{"formula": "Ge- and Ce-codoped o-Hf0.5Zr0.5O2 (Pca2₁), Ge at 6.25% and Ce at 6.25% of the cation sublattice", "case": "σ = 0, Hf14Zr14Ge2Ce2O64 SQS (one configuration), lowest path found for P reversal of 32 f.u., no constraint on the path", "xc": "r2SCAN meta-GGA", "remark": "not checked against measurements; the path passes a structure below both polar states; its saddle is one of uniform reversal", "switching barrier [meV per formula unit]": 5.7}
{"formula": "second transition state in the aqueous cleavage of the Si-H bond of Si(SiH3)2F-H (a cluster model of silicon) by water (helped by NH3)", "case": "3 further explicit waters, etchant at 1 mol/L, associative path; at this point: Si-H breaks and H transfer", "xc": "B3LYP-D4/C-PCM", "Si-H distance (bond to the leaving group) [Å]": 1.953, "magnitude of the imaginary frequency [cm-1]": 921}
{"formula": "pre-reactive complex for the protonolysis reaction MoOCl2F2 + HF → MoOClF3 + HCl in the gas phase", "case": "calculated as a singlet", "xc": "ωB97X-D3(BJ)", "H-Cl distance (bond that the reaction forms) [Å]": 2.47, "H-Cl Mayer bond order (bond that the reaction forms)": 0.04}
{"formula": "vacancy-compensated Gd-doped Pca2₁ Hf0.25Zr0.75O2, Gd on 6.25% of cation sites and vacancies on 1.56% of O sites", "case": "stress-free, Zr23Hf7Gd2O63 SQS supercell, one configuration", "xc": "GGA-PBEsol", "remark": "not checked against measurements", "mean optical permittivity": 5.35}
{"formula": "amorphous Ga-Zn oxide (Ga:Zn = 1:2)", "case": "O atom (bonded to 1 Ga and 3 Zn; 3.19 Å from the defect) at an O vacancy holding one H (charge +1; as H on metal; the missing O was bonded to 4 Zn; nearest metals Zn at 1.7 Å, Zn at 2.0 Å, Zn at 2.2 Å, Zn at 2.7 Å and Zn at 3.2 Å)", "xc": "r2SCAN meta-GGA", "remark": "not checked against measurements; a learned potential made the glass; without the cell's charged background, about 0.2 eV higher per unit of positive charge; with the core hole its sign may differ", "initial-state O 1s binding-energy shift (relative to its element's mean in the defect-free film) [eV]": 0.27, "initial-state O 1s binding-energy shift (relative to the same atom without the defect) [eV]": 0.08}
{"formula": "unsupported (10-10)-oriented slab of 5 cation layers from the P-3m1 hexagonal polymorph of La2O3", "case": "clean slab, indexed to a 3.9 × 3.9 × 6.1 Å bulk cell", "xc": "r2SCAN+rVV10", "remark": "this method missed its lab check", "change from the bulk in the spacing between cation layers 1 and 2 (counted from the face with the higher vacuum level) [%]": -1.6, "change from the bulk in the spacing between cation layers 2 and 3 (counted from the face with the higher vacuum level) [%]": 0.9, "change from the bulk in the spacing between cation layers 3 and 4 (counted from the face with the higher vacuum level) [%]": 0.9, "change from the bulk in the spacing between cation layers 4 and 5 (counted from the face with the higher vacuum level) [%]": -1.6}
{"formula": "initially bare Ag(100), after adsorbing 12.0 O per nm²", "case": "1.33 nm² cell", "xc": "r2SCAN+rVV10", "remark": "a rebuilt layer, which a real surface needn't reach; this method missed its lab check on level shifts", "work function [eV]": 4.64, "change in work function from the unmodified surface [eV]": 0.36}
{"formula": "a-In2O3", "case": "reaction In-O + H2 → In-H + H-O of one molecule with one In-O bond, attack at the In of one InO6 unit, on a typical 2.23 Å bond whose leaving O is shared by 4 In at 101°, 103° and 114° to it", "xc": "r2SCAN+rVV10", "remark": "barely checked against measurements; a learned potential made the glass; other bonds change too; probably about 0.2 eV too low, to judge by coupled cluster on molecules; the search is unsure in glasses with a metal; reducing the cations instead may be far more favourable", "activation barrier (from the molecule's lowest state beside the bond) [eV]": 0.57}
{"formula": "gaseous SiMe2(SH)", "case": "name: dimethyl(sulfanyl)silicon", "xc": "G0W0@ωB97X-D3(BJ)//ωB97X-D3(BJ)", "remark": "not checked against measurements", "binding energy of occupied level 7 (counted from the highest, with levels of like energy grouped) [eV]": 13.6, "binding energy of occupied level 8 (counted from the highest, with levels of like energy grouped) [eV]": 14.3, "binding energy of occupied level 9 (counted from the highest, with levels of like energy grouped) [eV]": 14.7, "binding energy of occupied level 10 (counted from the highest, with levels of like energy grouped) [eV]": 15.7, "binding energy of occupied level 11 (counted from the highest, with levels of like energy grouped) [eV]": 16.1, "binding energy of occupied level 12 (counted from the highest, with levels of like energy grouped) [eV]": 22.4}
{"formula": "amorphous InZnO_x (In/Zn = 2/1)", "case": "In atom (neighbours O at 2.06, 2.10, 2.16 and 2.20 Å; H at 1.92 Å; nearest metal Zn at 2.93 Å; 1.92 Å from the defect) at an O vacancy holding one H (charge +1; as H on metal; the missing O was bonded to 3 In and 1 Zn; nearest metals In at 2.1 Å, Zn at 2.4 Å, In at 2.6 Å, In at 2.7 Å and In at 3.0 Å)", "xc": "r2SCAN ΔSCF", "remark": "not checked against measurements; a learned potential made the glass; includes a lasting rearrangement of the glass; without the cell's charged background, about 0.2 eV higher per unit of positive charge", "core-level In 3d binding-energy shift (relative to its element's mean in the defect-free film) [eV]": 0.14}
{"formula": "reaction SiH3Cl* → SiH2Cl* + H* on Ni/Si-terminated NiSi(111) precovered with 1.9 (EtCp) per nm²", "case": "slab area 1.54 × 10⁻¹⁴ cm² per cell", "xc": "optB88-vdW//rev-vdW-DF2", "remark": "the same calculation in rev-vdW-DF2 missed its lab check on clean surfaces' barriers; no saddle, as the path falls straight to the products", "energy of the proposed path's top above the separately adsorbed products [eV]": 1.43, "energy of the proposed path's top relative to the gas-phase reactant [eV]": -0.32}
{"formula": "hydroxylated tetragonal SrTiO3(001) (SrO termination, reconstructed) with Sr-Sr bridging OH and lattice OH, after replacing 0.8 OH per nm² with Br", "case": "periodic surface cell, 1.21 nm² in area", "xc": "r2SCAN+rVV10", "remark": "from a provisional projection", "mean Br-Sr ICOHP (added Br bonded to 2 Sr) [eV]": -0.91, "mean Br-Sr bond order ICOBI (added Br bonded to 2 Sr)": 0.15}
{"formula": "argutite (germania)", "case": "Cr substitutional on Ge, charge +1, spin 1/2, about D2h symmetry, nucleus: O with 1 Cr at 1.84 Å and 2 Ge at 1.90 to 1.96 Å, 1.84 Å from the atom with the most spin, mean of 4 alike", "xc": "HSE06 hybrid DFT", "principal ¹⁷O hyperfine value (smallest in size) [MHz]": 2.99, "principal ¹⁷O hyperfine value (middle in size) [MHz]": -6.18, "principal ¹⁷O hyperfine value (largest in size) [MHz]": 31.5, "core-polarization part of the isotropic ¹⁷O hyperfine coupling [MHz]": -10.2}
{"formula": "amorphous HfO2 with 6.7 OH per nm², then modified (added HF: 1.7 per nm²)", "case": "recoil ejection of HfF(OH) from the surface, T = 0 K, supercell area 1.19 nm², outward normal recoil of the whole HfF(OH) species, with its Hf atom 2.06 Å deeper than the topmost atom and 4 Hf–O bonds to the surface", "xc": "r2SCAN molecular dynamics", "remark": "not checked against measurements; may be off, as the trajectory didn't conserve energy well; a learned potential made the glass", "outward kinetic energy left to the HfF(OH)3 once it has escaped (estimated after a recoil of 10.69 eV) [eV]": 0.04}
{"formula": "the gas-phase abstraction Ga(CH3)3 + F → Ga(CH2)(CH3)2 + HF", "xc": "transition-state theory with Eckart tunneling on ωB97M-V//ωB97X-D3(BJ)", "remark": "in ωB97M-V at 300 °C it's limited by collisions, so only an upper bound; overstated, as the saddle lies below the reactants; the pair may be trapped as a complex", "log10 of the rate constant in cm³ molecule⁻¹ s⁻¹ (100 °C, high-pressure limit)": -9.3, "log10 of the rate constant in cm³ molecule⁻¹ s⁻¹ (200 °C, high-pressure limit)": -9.2, "log10 of the rate constant in cm³ molecule⁻¹ s⁻¹ (300 °C, high-pressure limit)": -9.2, "log10 of the rate constant in cm³ molecule⁻¹ s⁻¹ (400 °C, high-pressure limit)": -9.1}
{"formula": "α-aluminum oxide", "sg": "R-3c", "case": "C substitutional on O, total magnetization (μB): 2 for q = 0, 1 for q = -1", "xc": "HSE06 hybrid DFT", "transition level above valence band (0/-1) [eV]": 3.74, "transition level below conduction band (0/-1) [eV]": 4.37}